Compound  Symmetry  Case  Functional  Remark  Result
SiB2S3  R-3m  -  DFT-r2SCAN  -  rigidity modulus 8 GPa; Young's modulus 21 GPa
La3Os  R-3c  -  DFT-r2SCAN  -  ρ_calc 7.09 g/cc; energy above the lowest-energy combination of other phases 45 meV atom⁻¹; atomization energy per atom 5.10 eV/atom; DOS at the Fermi level 0.81 per eV per atom
hexagonal WO3  P6, #168  -  DFT-HSE06  with a line 86% as strong at 71 cm⁻¹  position of the strongest Raman peak above 50 cm⁻¹ (HSE06) 646 1/cm
cubic Tb2Pd2O7  Fd-3m, #227  temperature: 300  Boltzmann equation in r2SCAN  -  lattice thermal conductivity (κ_xx + κ_yy + κ_zz)/3 at 300 K in r2SCAN 11.6 W/mK; lattice thermal conductivity along the least conductive direction at 300 K (BTE, r2SCAN) 11.56 W/mK; κ_L anisotropy (max/min) at 300 K from the r²SCAN phonon BTE 1.00; r2SCAN BTE mode-averaged phonon linewidth normalized by frequency at 300 K 1.50 %; relative coherence contribution to the lattice thermal conductivity at 300 K (BTE, r2SCAN) 4.00 %
hexagonal ScMoC2  P63/mmc, #194  spin-orbit: if heavy  DFT-r2SCAN  -  r2SCAN resistivity of a square wire of width 8 nm at 300 K, including any spin-orbit correction 99.9 μΩ·cm
orthorhombic ordered ZnGe0.5Si0.5As2  P2221, #17  (101) face  DFT-r2SCAN  -  surface formation energy 0.7 J/m²
triclinic Ca2CuTeO6  P-1, #2  -  r2SCAN+U  -  formation energy -2.1 eV/atom
KNbS2  P-6m2  -  DFT-HSE06  -  theoretical energy band gap 1.4 eV